Computed values

With LDA, we obtain for Mg2CdZnO4 [Pm] (remark: doubtful: it includes the strain energy of another functional's geometry) an E_f of -2.01 eV per atom.